{"compound": "GaN with an a-Mg0.8Nb0.2O1.11N0.12 overlayer", "method": "dielectric-dependent PBE0", "remark": "a learned potential made the glass", "theoretical insulator bandgap Eg [eV]": 5.410}